Formula, Space group, System, Method, E_vac − EF [eV]
RhSn2, "I4/mcm, no. 140", "(101) slab, 4.2 Å slab", rev-vdW-DF2, 4.71